Computed values

| formula | space group | system | functional | remark | result |
|---|---|---|---|---|---|
| amorphous ternary oxide containing indium and gallium in a mole ratio of 1 to 5 | - | 12 non-hydroxyl O atoms (those within 4 Å of the defect) at interstitial H (charge +1; as a hydroxyl; nearest metals Ga at 2.3 Å, Ga at 2.4 Å, Ga at 2.5 Å, Ga at 2.8 Å and Ga at 3.4 Å) | r²SCAN | not checked against measurements; a learned potential made the glass; includes a lasting rearrangement of the glass; without the cell's charged background, about 0.2 eV higher per unit of positive charge | mean O 1s binding energy shift in the initial-state approximation, relative to the same atoms without the defect 0.07 eV |
| [Sn(C₂H₈N₂)(H₂O)₂]2+ (solvent: water) | - | distorted seesaw, singlet, ligand bound by 2 amine N; ligand, in any protonation state: ethylenediamine | B3LYP-D4/C-PCM with no outer waters | - | shortest bond length from Sn to the ligand's amine N 2.318 Å; longest bond length from Sn to the ligand's amine N 2.323 Å; minimum Sn–O(H2O) bond distance 2.500 Å; greatest tin–oxygen bond length to an aqua ligand 2.517 Å |
| regular In–O bond near the interface between amorphous In₃GaZn₂O₈ and amorphous Al₂O₃ on top of it | - | 1.7 Å into the amorphous In3GaZn2O8 from interface 1, total charge 0, reaction: In-O + H2 → In-H + H-O | r²SCAN | one path at one site in one model; may include a change elsewhere in the stack; the end is hardly a minimum; not checked against measurements | reverse activation energy 0.01 eV; ΔE = E_final − E_initial 0.50 eV |
| the Σ7 (321)[-111] symmetric tilt grain boundary in fluorite CoSi2 | - | - | RPBE | not checked against measurements; may include another fault beside the boundary; a lower structure may exist | W_sep (work of separation) 2.00 J m⁻² |
| loss of one H atom from adsorbed BH₂Cl to the Ni(111) surface, leaving BHCl* and H* | - | - | r2SCAN+rVV10//rev-vdW-DF2 | not checked against measurements | reaction energy relative to isolated adsorbed species, without coadsorbate interactions -0.02 eV |
| a-InGaZnO₄ obtained at a quenching rate of 3 K ps⁻¹ | - | O atom (bonded to 1 In, 1 Ga and 1 Zn; 2.96 Å from the defect) at an O vacancy holding two H (charge +2; as one H on metal and a hydroxyl; the missing O was bonded to 1 In, 1 Ga and 1 Zn; nearest metals In at 2.0 Å, Ga at 2.0 Å, Zn at 2.5 Å, Zn at 2.9 Å and Ga at 2.9 Å) | r²SCAN | not checked against measurements; a learned potential made the glass; without the cell's charged background, about 0.2 eV higher per unit of positive charge; with the core hole its sign may differ | O 1s binding energy shift without final-state effects, relative to the O average in the defect-free film 0.25 eV; initial-state ΔBE(O 1s) vs. the same atom without the defect -0.03 eV |
| isolated neutral Tc–I diatomic system | - | lowest state found, V(r)/(Z_1Z_2e²/4πε_0r) | scalar-relativistic r2SCAN | not checked against measurements | screening function at an interatomic distance of 0.8 Å 0.0157; screening function at an interatomic distance of 0.9 Å 0.0112; screening function at an interatomic distance of 1 Å 0.00814 |
| a parallel bilayer of H-MoTe2 sliding from AbA BcB to AbA CaC stacking | - | at -2% biaxial strain, sites lettered from the bottom, anions in capitals | LDA | not checked against measurements | EDW (shear wall, FK model) 1.073 eV/nm; tensile domain wall energy (Frenkel-Kontorova model) 1.693 eV/nm; tensile DW width (FK model) 5.44 nm |
| gas-phase unimolecular decomposition of the Pt(CO)₂(NH₃) cation to the Pt(CO)₂ cation and neutral NH₃ | - | - | ωB97M-V//ωB97X-D3(BJ) | not checked against measurements | dissociation energy (T = 0 K) 1.86 eV |
| polar orthorhombic (Pca21) ZrO2 | - | (111) film at -2% biaxial strain, single domain, axis 1 the long one and 3 along the polarization as counted from fluorite | GGA-PBEsol | not checked against measurements | elastic constant C11 413 GPa; elastic constant C22 388 GPa; elastic constant C33 361 GPa; elastic constant C23 132 GPa; elastic constant C13 134 GPa; elastic constant C12 176 GPa |
| AlH(CH₃)Cl adsorbate on the aluminum-terminated (001) face of θ-CuAl₂ | - | - | rev-vdW-DF2 | this method missed its lab check on binding energies | harmonic-oscillator adsorption free energy at 10 Pa, 200 °C -0.40 eV; harmonic-oscillator adsorption free energy at 10 Pa, 300 °C -0.14 eV; harmonic-oscillator adsorption free energy at 10 Pa, 400 °C 0.13 eV |
| 3C-carborundum | - | oxygen–vacancy complex (O_C–V_C), 3C polytype, charge +1, spin 1/2, about Cs symmetry, nucleus: C with 4 Si at 1.86 to 1.91 Å, 1.88 Å from the atom with the most spin, mean of 2 alike | DD-PBE0 on HSE06 geometries | - | A_iso(¹³C) 11.7 MHz; dipolar ¹³C hyperfine coupling constant T (A∥ = a_iso + 2T) 2.16 MHz; integrated spin magnetization in the atom's Voronoi volume 0.021 electrons |
| amorphous Si₃N₄ with surface densities of 4.3 NH₂ and 4.3 NH per nm² | - | reaction [C2H3O2]* + Hf(NO3)4 → NO3* + [C2H3O2]Hf(NO3)3 at a full inhibitor layer of acetic acid (bound by AcOH + NH2* → C2H3O2* + NH3; 4.3 per nm²), less one molecule per cell,, 1.16 nm² supercell, gas pressure 10 Pa | transition-state theory on HSE06-D3(BJ)//r2SCAN+rVV10 | not checked against measurements; from a constrained structure, not a true saddle; its edge-sharing tetrahedra may be unusually reactive; one patch of a glass that a learned potential made; the slab has a lower form; with estimated vibrations | log10(k/s⁻¹) from the adsorbed state at 250 °C -9.1 |
| gaseous WCp | - | name: (cyclopentadienyl)tungsten | ωB97M-V//ωB97X-D3(BJ) | a ground state's spin is unsure | W 6s character of the added electron's orbital in the geometry-optimised anion 71 %; W 5d character of the added electron's orbital in the geometry-optimised anion 14 %; proportion of the added electron's orbital lying outside the occupied shells of the free atoms at the optimized anion geometry 12 %; r.m.s. radius of the attached electron's orbital in the geometry-optimised anion 2.3 Å |
| aqueous cleavage of the Si-O bond of SiF3-OSO2OH (a cluster model of SiO2 in sulfuric acid) by water (helped by H3PO4) | - | associative pathway, 3 additional explicit waters, etchant concentration 1 mol/L | ωB97M-V/SMD//B3LYP-D4 | this method missed its lab check | electronic energy ΔE of the third reaction intermediate (adduct) measured from the separated reactants -127.4 kJ/mol; electronic energy of TS4 (Si–O bond cleavage) relative to the separated reactants -106.1 kJ/mol; electronic energy ΔE of the product complex referenced to the free reactants -122.3 kJ/mol |
| isolated Ru adatom on Cu(100) whose top layer contains Ti at a fraction of 1/4 | - | - | GGA-PBEsol | the added element's arrangement is assumed | adatom–Ti bond length (shortest) at the lowest-barrier diffusion transition state 2.35 Å; hTS of the easiest hop (zero at the clean surface's outermost atom) 1.34 Å; QTAIM (Bader) charge at the saddle point of the lowest-barrier hop -0.66 e; adatom spin moment magnitude (Hirshfeld) at the lowest-barrier hopping saddle point 0.02 μB |
| the reaction Al(CH3CH(CH2)CH3)* → Al* + CH3CH(CH2)CH3* on Al/Sc-terminated Al3Sc(111) | - | - | harmonic transition-state theory on rev-vdW-DF2 | this method missed its lab check on barriers | log10(k1/s⁻¹), forward step, T = 200 °C 0.8; log10(k1/s⁻¹), forward step, T = 300 °C 3.0; log10(k1/s⁻¹), forward step, T = 400 °C 4.5; log10 of the reverse reaction rate per site in s⁻¹ at unit coverages and 300 °C 5.6 |
| luberoite (Pt₅Se₄) | - | r²SCAN geometry, b < a < c setting | GGA-PBEsol | - | average Fermi velocity 5.32 ×10⁵ m/s |
| gas-phase reaction NiCl2(NHMe2) → NiCl2 + HNMe2 | - | - | CCSD(T)//PBE0-D3(BJ) | the program warned about an electronic state | bond strength as the dissociation enthalpy at T = 298 K 165.5 kJ/mol |
| CsCl-type IrAl(110) under a thin melt-quenched Ru layer | - | layer of 32 atoms per nm², mean of 2 samples, 101 Å² surface cell | LAK + Boltzmann transport | the same calculation in r2SCAN missed its lab check on pure metals; a learned potential made the layer; so thin a layer can crystallize, which makes the result depend on the cell; a wider cell would probably scatter more | diffuse scattering fraction 1 - p (0 for specular scattering) 0.348; resistivity size-effect coefficient per surface, Δρ × t, thick-film limit, average over current directions 16.99 μΩ cm nm; resistivity increase due to surface scattering times film thickness, per surface, for thick films carrying current along [001] 4.74 μΩ cm nm; resistivity increase due to surface scattering times film thickness, per surface, for thick films carrying current along [1-10] 29.60 μΩ cm nm |
| the gas-phase dissociative electron attachment e⁻ + CHF=CF → CHFC⁻ + F | - | parent molecule: 1,2-difluorovinyl radical | CCSD(T)//ωB97X-D3(BJ) | not checked against measurements | thermochemical threshold Eth(0 K) 2.57 eV |
| gaseous PH2(NH2) | - | name: aminophosphine | binary-encounter-Bethe (BEB) theory on Hartree-Fock orbitals with an ωB97M-V threshold | not checked against measurements | electron-impact total ionization cross section (TICS) at 10 eV 0.0258 Å²; electron-impact total ionization cross section (TICS) at 12 eV 0.497 Å²; electron-impact total ionization cross section (TICS) at 15 eV 1.33 Å²; electron-impact total ionization cross section (TICS) at 20 eV 2.84 Å²; electron-impact total ionization cross section (TICS) at 30 eV 4.98 Å²; electron-impact total ionization cross section (TICS) at 50 eV 6.59 Å² |
| HCO on Ir(111) | - | - | rev-vdW-DF2 | - | Bader charge on the adsorbate (net) -0.25 e; adsorbate-induced work function change, one adsorbate per 1.03 nm² -0.30 eV; largest harmonic frequency of the adsorbed species 2911 cm^-1 |
| Si-O bond breaking by OH⁻ in the water-solvated Si(OSiH₃)(CH₃)₂-OSiH₃ cluster model of a low-permittivity organosilicate | - | associative pathway, 3 additional explicit waters, etchant concentration 1 mol/L | ωB97M-V/SMD//B3LYP-D4 | this method missed its lab check | electronic part (gas phase) of the Gibbs activation barrier at 25 °C -77.8 kJ/mol; continuum solvation contribution to the Gibbs energy of activation at 25 °C 67.3 kJ/mol; ZPE contribution to ΔG‡ at 25 °C 14.5 kJ/mol; thermal enthalpy part of the Gibbs energy barrier at 25 °C -4.5 kJ/mol; -TΔS term in the Gibbs free energy barrier at 25 °C 63.5 kJ/mol |
| amorphous Al₂O₃ surface bearing 7.2 OH groups per nm² | - | MoF6 adsorbed on a full inhibitor layer of butylphosphonic acid (bound by BuPO3H2 + OH* → PC4H10O3* + H2O; 5.4 per nm²), 1.11 nm² surface unit cell | r2SCAN+rVV10 | one patch of a glass that a learned potential made; the reference layer relaxed to a lower form; the slab has a lower form | minimum F(molecule)–H(inhibitor) distance 2.56 Å; vertical distance of the precursor's Mo above the undisturbed layer's highest heavy atom -0.4 Å; net molecular charge in the adsorbed state (Bader partitioning) -0.05 e |
| the gas-phase dissociative electron attachment e⁻ + B(SH)2 → B(SH)⁻ + SH | - | - | r2SCAN-D4//ωB97X-D3(BJ) | not checked against measurements | thermochemical threshold Eth(0 K) 3.07 eV |
| pristine Rh(111) | - | ordered monolayer of the thiol C4H10S (R-SH → RS* + ½ H2, R = butyl), 2-molecule cell, 4.6 molecules/nm² | BEEF-vdW on rev-vdW-DF2 geometries | not checked against measurements | ΔE_rxn per molecule (vs uncoated surface + gas, negative if favourable) -1.70 eV; Φ_bare 5.36 eV |
| isolated neutral N–Al diatomic system | - | minimum-energy electronic state among those found | scalar-relativistic r2SCAN | - | HOMO energy at 1.3 Å -6.44 eV; HOMO energy at 1.4 Å -6.11 eV; HOMO energy at 1.5 Å -6.19 eV |
| removal of H₂O from gaseous BF₃(OH₂) to leave BF₃ | - | - | PBE0-D3(BJ)//ωB97X-D3(BJ) | not checked against measurements | BDE(0 K) 0.31 eV |
| hafnium-doped wurtzite Al₀.₇₅Sc₀.₂₅N (6.25% of the cation sites) with 2.08% compensating cation vacancies | - | (0001) monodomain film, in-plane biaxial strain -3%, a single quasi-random Al₃₂Sc₁₂Hf₃N₄₈ configuration | LDA | not checked against measurements | elastic constant C11 321 GPa; elastic constant C12 180 GPa; elastic constant C13 140 GPa; elastic constant C33 250 GPa; elastic constant C44 81 GPa |
| SrZn₂ | Imma, No. 74 | r2SCAN cell and atomic positions, with b > c > a | r2SCAN + spin-orbit coupling | - | average Fermi velocity 5.62 ×10⁵ m/s |
| the aqueous cleavage of the Ge-S bond of Ge(OH)3-SGeH3 (a cluster model of sulfur-passivated germanium) by H2O2 (keeping its O-O bond) | - | 3 further explicit waters, etchant at 1 mol/L, associative path | LC-ωPBE-D3(BJ)/SMD//B3LYP-D4 | this method missed its lab check | G(reactant complex) − G(separated reactants) at 25 °C 20.3 kJ/mol; ΔG(separated reactants → TS1) for Ge-O formation with 2 H transfers at 25 °C 75.4 kJ/mol; Gibbs free energy at 25 °C of adduct intermediate Int1 referenced to the infinitely separated reactants 67.1 kJ/mol; Gibbs free energy change from the isolated reactants to the second transition state (hydrogen transfer) at 25 °C 104.8 kJ/mol; Gibbs energy ΔG of the 2nd intermediate (addition complex) relative to the infinitely separated reactants at 25 °C 87.2 kJ/mol; TS3 free energy vs. free reactants (Ge-S bond rupture, 25 °C) 89.5 kJ/mol |